{"compound": "ordered In0.5Ga0.5O", "space_group": "Pbca", "method": "HSE", "calculated least direct gap [eV]": 1.39}